DFT results

vdW-DF gives trigonal CuNi (#164) (m/n superlattice, m = 4, n = 4) a net magnetic moment μ of 0.3 μ_B/atom.
vdW-DF-cx predicts that hexagonal CsRbAgCuTe2 (#187) (m/n superlattice, m = 2, n = 2) has a mean atomic volume of 33 Å3/atom.
PBEsol gives rhombohedral Pt2Co3Cu3 (#166) (m/n superlattice, m = 1, n = 1) a mean atomic volume of 12 Å3/atom.
HSE06 predicts that orthorhombic Sc2SeSF2 (#25) (m/n superlattice, m = 3, n = 3) (remark: doubtful) has a directionally averaged hole effective mass (harmonic mean) of 0.484 m0.
HSE06 gives full-Heusler MnCo2Si a computed energy band gap of 0.0 eV. As measured, MnCo2Si (Fm-3m) has a band gap of 0 eV (full-Heusler, metallic, no gap).
HSE06 predicts that trigonal V2CoNiSi2 (#164) (m/n superlattice, m = 2, n = 2) (remark: doubtful: it includes the strain energy of another functional's geometry) has an E_f of -0.4 eV per atom.
PBEsol predicts that orthorhombic Ti2TaWMo2Co2 (#25) (m/n superlattice, m = 1, n = 1) has a mean atomic volume of 14 Å3/atom.
SCAN gives cubic IrPtAl2 (#225) (m/n superlattice, m = 1, n = 1) an E_f of -1.1 eV per atom.
TM predicts that cubic Y2CdAg (#225) (remark: doubtful: it includes the strain energy of another functional's geometry) has an E_f of -0.3 eV per atom.
PET-OMAD-S (machine-learned potential) predicts that AlB2-type tantalum diboride (#191) has an E_f of -0.7 eV per atom. When TaB2 (P6/mmm) is measured, the formation enthalpy is -209.2 kJ/mol (hexagonal, 298 K).
HSE06+D3(BJ) predicts that ZrTaSTe3 (P3m1) has a DOS near E_F (about ±0.4 eV) of 0.342 states/eV per atom.
LAK predicts that Ti3V3MoFe (R-3) (2 + 2 superlattice) has a DOS near E_F (about ±0.4 eV) of 1.091 states/eV per atom.